crystal & symmetry & system & method & remark & E$_{surf}$ [J/m²] & observed \\
\hline
bcc V & - & (10$\bar{1}$1) face, t$_{film}$ = 10.2 Å & TM & doubtful: it includes the strain energy of another functional's geometry & 2.92 & V (bcc, Im-3m): mean surface energy = 2.5 J/m² \\
hexagonal Mg$_{3}$La$_{3}$PdIn$_{2}$ & P$\bar{6}$2m & (10$\bar{1}$0) face, t$_{film}$ = 13.2 Å & r2SCAN+SOC & doubtful: it includes the strain energy of another functional's geometry & 1.03 & - \\
monoclinic FePt$_{2}$Ni$_{8}$ & C2/m & (100) face, t$_{film}$ = 12.3 Å & EAM (force field) & - & 2.97 & - \\
monoclinic CeRuSn & C2/m & (010) face, t$_{film}$ = 9.5 Å & PET-OMat-S (machine-learned potential) & - & 0.96 & - \\
tetragonal Sr$_{2}$PdGa$_{10}$ & I4/mmm & (101) face, t$_{film}$ = 12.9 Å & vdW-DF2 & doubtful: it includes the strain energy of another functional's geometry & 0.41 & - \\
orthorhombic CsK$_{2}$Cl$_{3}$ & Immm & (010) face, t$_{film}$ = 9.8 Å & optPBE-vdW & doubtful: it includes the strain energy of another functional's geometry & 0.19 & - \\
hexagonal Ta$_{3}$Se$_{4}$ & P6$_{3}$/m & (11$\bar{2}$0) face, t$_{film}$ = 10.0 Å & PET-OMat-S (machine-learned potential) & - & 1.24 & - \\
Co2ZrGe2 & I4/mmm & (100) surface, 5.7 Å film & HSE06 & doubtful: it includes the strain energy of another functional's geometry & 2.43 & - \\
tetragonal Ru$_{3}$RhAl$_{4}$ & P4/mmm & (110) face, t$_{film}$ = 10.5 Å & SOGGA & doubtful: it includes the strain energy of another functional's geometry & 2.69 & - \\
Sc4AgZn5 & P4/mmm & (110) surface, 4.6 Å film & MACE-MPA-0 (machine-learned potential) & - & 1.08 & - \\
Hf4AlP & I422 & (100) surface, 6.5 Å film & r2SCAN & - & 2.50 & - \\
monoclinic PdNi$_{2}$Sn$_{4}$ & C2/m & (001) face, t$_{film}$ = 10.1 Å & HSE06 & doubtful: it includes the strain energy of another functional's geometry & 1.03 & - \\
tetragonal MoRu$_{2}$Ni$_{2}$ & I4mm & (110) face, t$_{film}$ = 7.4 Å & r2SCAN & - & 2.72 & - \\
Ni5Sn & Cmmm & (100) surface, 5.5 Å film & BEEF-vdW & doubtful: it includes the strain energy of another functional's geometry & 1.75 & - \\
monoclinic CsZnAs & C2/m & (010) face, t$_{film}$ = 8.3 Å & PBEsol & - & 0.47 & - \\
tetragonal Y$_{3}$Ru$_{2}$Zn & P4/mmm & (110) face, t$_{film}$ = 4.8 Å & BEEF-vdW & doubtful: it includes the strain energy of another functional's geometry & 1.30 & - \\